{"formula": "rock-salt TbN (100) with a cubic BeS (100) overlayer", "xc": "r2SCAN+rVV10 with HSE06 band edges", "remark": "4f levels left out", "valence band discontinuity ΔEv (positive if higher in the film) [eV]": -0.853, "conduction band discontinuity ΔEc (positive if higher in the film) [eV]": 2.50}
{"formula": "Ruddlesden-Popper Ba2ZrS4 (001) with a cubic NaCl (100) overlayer", "xc": "r2SCAN+rVV10 with HSE06 band edges", "valence band discontinuity ΔEv (positive if higher in the film) [eV]": -2.79, "conduction band discontinuity ΔEc (positive if higher in the film) [eV]": 2.53}